Computed values

* ordered Rb<sub>0.5</sub>K<sub>2.5</sub>P in P3m1, no. 156: DFT-PBEsol elastic modulus C<sub>33</sub> 33.99 GPa, elastic modulus C<sub>44</sub> 5.59 GPa, ν<sub>VRH</sub> 0.305, polycrystalline longitudinal sound velocity 3.471 km s⁻¹, polycrystalline transverse sound velocity 1.840 km s⁻¹, Debye temperature Θ<sub>D</sub> from the average sound velocity 187.7 K